DFT results

| Formula | Symmetry | Case | Functional | Remark | Result |
|---|---|---|---|---|---|
| the reaction Al(iPr-amd)Cl* → Al(iPr-amd)* + Cl* on Al/Cu-terminated η2-CuAl(001) (axes b < c < a) | - | iPr-amd: N,N'-diisopropylacetamidinate | harmonic transition-state theory on rev-vdW-DF2 | this method missed its lab check on barriers | log10 kf(200 °C) in s⁻¹ 3.9; log10 kf(300 °C) in s⁻¹ 5.8; log10 kf(400 °C) in s⁻¹ 7.1; log10 of the reverse rate constant in s⁻¹ at 300 °C, per site at unit coverages 10.0 |
| Zr | P63/mmc | lanthanum diffusing by the vacancy mechanism, on the Zr sublattice, in a pair with one Zr vacancy | RPBE on r²SCAN geometries | not checked against measurements | migration energy for three-dimensional diffusion 0.83 eV; highest saddle-point energy for solute jumps, relative to the most stable solute–vacancy pair 0.83 eV; solute–vacancy binding enthalpy at 0 K (positive when the pair is bound) 0.41 eV |
| isolated TiO2(101) slab of 6 cation layers cleaved from bulk anatase (I41/amd) | - | dopants in the middle layers: 1 Y for Ti and 1 interstitial H in a bare 2×1 cell of 39 Å² | r²SCAN+rVV10 | not checked against measurements | mean change on doping in the bond vectors of cation layer 1, counted from the surface, mean of both faces 0.03 Å; mean change on doping in the bond vectors of cation layer 2, counted from the surface, mean of both faces 0.07 Å; mean change on doping in the bond vectors of cation layer 3, counted from the surface, mean of both faces 0.14 Å |
| Si | - | carbon-cobalt pair (C_Si–Co_i), N↑ − N↓ equivalent to 2 μB at q = +1 and 1 μB at q = 0 | DD-r²SCAN | the pair isn't bound at some charges; such values missed their lab check | Franck–Condon energy EFC in final charge state +1, from the ground-state geometry of initial charge state 0 0.27 eV; Huang–Rhys factor in charge state +1, starting from the geometry of charge state 0 12; effective harmonic phonon energy of the q = +1 potential energy curve in the +1/0 configuration coordinate diagram 22 meV; Franck–Condon energy EFC in final charge state 0, from the ground-state geometry of initial charge state +1 0.37 eV; Huang–Rhys factor in charge state 0, starting from the geometry of charge state +1 15; effective harmonic phonon energy of the q = 0 potential energy curve in the +1/0 configuration coordinate diagram 25 meV |
| bare (110) surface of rutile TiO2 | - | ligand transfer O* + Hhfac → O-H* + hfac*, which hands hfac to a top Ti atom (originally bonded to 5 O), A = 1.15 nm² per surface cell | r²SCAN+rVV10 | sensitive to the slab's thickness | interatomic O-Ti distance in the activated complex (bond made by the reaction) 2.27 Å; interatomic H-O distance in the activated complex (bond made by the reaction) 2.08 Å; hydrogen-oxygen distance in the transition-state geometry, for the bond that breaks 0.98 Å; lower bound on the imaginary frequency of the first-order saddle point 74 cm-1 |
| MoS2 | - | S recoil, 2H, bonded to 3 Mo, 150 atoms at 0 K, r2SCAN+rVV10 lattice, kick [0.7 0.3 -1 0.48], 31° off bond, 0.8 Å impact parameter with the S atom 4.4 Å ahead, one run after a 51.4 eV kick | r²SCAN molecular dynamics | - | E_kin of the PKA at 38.92 fs 11.05 eV; E_kin of the PKA at 58.26 fs 7.59 eV; E_kin of the PKA at 87.22 fs 0.70 eV; E_kin of the PKA at 134.12 fs 1.12 eV; E_kin of the PKA at 197.11 fs 0.17 eV; E_kin of the PKA at 296.11 fs 0.17 eV |
| a shorted capacitor of polar (Pca21) Hf0.5Zr0.5O2 (001) between W(110) electrodes | - | 8 cation planes thick, ordered alloy, bcc W strained to fit the film, abrupt single-domain model, polarization counted from cubic fluorite, with W in place of all the outermost cations and 1 O added for each outermost cation at its top interface, polarized away from the top interface | TASK on r²SCAN+rVV10 geometries | not checked against measurements; the film became distorted at an interface | out-of-plane electric field in the film (negative when opposite to the polarization) -3.0 MV/cm |
| baddeleyite-type HfO2 | - | sulfur-hydrogen pair (S_O–H_i), charge 0, spin 1/2, on the O site with 3 Hf at a mean 2.08 Å, about C1 symmetry, nucleus: Hf with 6 O at 2.05 to 2.26 Å, 1 H at 2.36 Å and 1 S at 2.57 Å, 2.36 Å from the atom with the most spin | PBEsol on HSE06 geometries | this charge is never the stable one | atomic spin population (Voronoi partitioning) 0.002 electrons |
| free-standing 6-cation-layer film of hexagonal P-3m1 La2O3 with (0001) faces | - | Miller indices w.r.t. a = 3.9, b = 3.9, c = 6.1 Å, 2 by 2 supercell, clean, 1 Y_La per 53 Å², dopants in the middle of the film | r²SCAN+rVV10 | not checked against measurements | solution energy (taking up bixbyite Y2O3 and giving off hexagonal La2O3) 0.349 eV per Y; magnitude of the dopant-induced change in the vacuum potential step across the slab 0.12 eV |
| interstitial Zn near the interface of a-SiO2 on a-InGaZnO4 (interface model 2) | - | 0.0 Å into the amorphous InGaZnO4 from interface 1, bonded to 4 O at charge +2 | HSE06 | one site in one model; shallow levels aren't counted; includes a wider rearrangement of the stack; the defect moves or rebonds away from this site | charge state stable throughout the band gap of amorphous InGaZnO4 2 e |
| the reaction Rh(C2H4)2(Cp)* → Rh(C2H4)2* + (Cp)* on Rh(111) precovered with 1.9 (Cp) per nm² | - | 1.57 nm² cell | harmonic transition-state theory on rev-vdW-DF2 | this method missed its lab check on clean surfaces' barriers; only an estimate, as no saddle converged; may be too fast, as any rise to the separated fragments isn't counted | log10 kf(200 °C) in s⁻¹ 4.5; log10 kf(300 °C) in s⁻¹ 6.0; log10 kf(400 °C) in s⁻¹ 7.0 |
| reaction IrCl(CO)3* → IrCl(CO)2* + CO* on Si-terminated IrSi(011) (axes b < a < c) precovered with 7.6 Si per nm² | - | lateral cell area: 1.57 nm² | optB88-vdW//rev-vdW-DF2 | the same calculation in rev-vdW-DF2 missed its lab check on clean surfaces' barriers; only an estimate, as no saddle converged | transition-state energy relative to the gas-phase reactant -2.35 eV; change in transition-state energy from the clean surface, with both energies relative to the gas 0.47 eV |